DFT results

Ar + Sr system (two neutral atoms in free space), lowest electronic state found, relative to the separated-atom limit by scalar-relativistic LDA (remark: not checked against measurements) => interaction potential at an internuclear distance of 0.25 Å 7522.3 eV, interaction potential at an internuclear distance of 0.3 Å 4919.3 eV, interaction potential at an internuclear distance of 0.35 Å 3413.9 eV, interaction potential at an internuclear distance of 0.4 Å 2458.5 eV, interaction potential at an internuclear distance of 0.45 Å 1754.4 eV, interaction potential at an internuclear distance of 0.5 Å 1276.9 eV
Cr + Tc system (two neutral atoms in free space), lowest electronic state found, relative to the separated-atom limit by scalar-relativistic ωB97M-V (remark: not checked against measurements) => interaction potential at an internuclear distance of 1.2 Å 30.84 eV, interaction potential at an internuclear distance of 1.3 Å 16.32 eV, interaction potential at an internuclear distance of 1.4 Å 7.947 eV, interaction potential at an internuclear distance of 1.5 Å 3.464 eV, interaction potential at an internuclear distance of 1.6 Å 1.175 eV, interaction potential at an internuclear distance of 1.8 Å -0.482 eV
an isolated pair of neutral B and Rb atoms, lowest electronic state found, relative to the separate atoms by scalar-relativistic ωB97M-V (remark: not checked against measurements) => interaction potential at an internuclear distance of 0.9 Å 70.14 eV, interaction potential at an internuclear distance of 1 Å 45.51 eV, interaction potential at an internuclear distance of 1.1 Å 29.67 eV, interaction potential at an internuclear distance of 1.2 Å 19.60 eV, interaction potential at an internuclear distance of 1.3 Å 13.21 eV, interaction potential at an internuclear distance of 1.4 Å 9.113 eV
Si + Rh system (two neutral atoms in free space), lowest electronic state found, relative to the separated-atom limit by scalar-relativistic LDA (remark: not checked against measurements) => interaction potential at an internuclear distance of 1.8 Å -5.126 eV, interaction potential at an internuclear distance of 2 Å -5.956 eV
an isolated pair of neutral Cr and Ga atoms, lowest electronic state found, relative to the separate atoms by scalar-relativistic PBE0 (remark: not checked against measurements) => interaction potential at an internuclear distance of 0.6 Å 651.0 eV, interaction potential at an internuclear distance of 0.7 Å 381.2 eV, interaction potential at an internuclear distance of 0.8 Å 237.0 eV, interaction potential at an internuclear distance of 0.9 Å 150.8 eV, interaction potential at an internuclear distance of 1 Å 96.11 eV, interaction potential at an internuclear distance of 1.1 Å 61.66 eV
Sc + Ga system (two neutral atoms in free space), lowest electronic state found, relative to the separated-atom limit by scalar-relativistic r²SCAN (remark: not checked against measurements) => interaction potential at an internuclear distance of 1.8 Å 2.893 eV, interaction potential at an internuclear distance of 2 Å 0.517 eV, interaction potential at an internuclear distance of 2.2 Å -0.767 eV, interaction potential at an internuclear distance of 2.4 Å -1.334 eV
Ti + Ba system (two neutral atoms in free space), lowest electronic state found, relative to the separated-atom limit by scalar-relativistic MP2 (remark: not checked against measurements) => interaction potential at an internuclear distance of 0.4 Å 3721.1 eV, interaction potential at an internuclear distance of 0.45 Å 2708.7 eV, interaction potential at an internuclear distance of 0.5 Å 1979.3 eV, interaction potential at an internuclear distance of 0.6 Å 1083.6 eV, interaction potential at an internuclear distance of 0.7 Å 639.4 eV, interaction potential at an internuclear distance of 0.8 Å 404.2 eV
Cl + Ag system (two neutral atoms in free space), lowest electronic state found, relative to the separated-atom limit by scalar-relativistic PBE0 (remark: not checked against measurements) => interaction potential at an internuclear distance of 0.6 Å 838.7 eV, interaction potential at an internuclear distance of 0.7 Å 506.4 eV, interaction potential at an internuclear distance of 0.8 Å 299.0 eV, interaction potential at an internuclear distance of 0.9 Å 179.1 eV, interaction potential at an internuclear distance of 1 Å 110.3 eV, interaction potential at an internuclear distance of 1.1 Å 69.60 eV